Simulation summary

According to LAK, FeBi₂ScO₆ (No. 146) ((0001) biaxial strain, ε = +2.25%) (remark: not the ground state) has a magnetic moment of 0.50 μB/atom.